Calculated properties

CaVF5 [C2/c] by r²SCAN+U and HSE06 → εs 6.3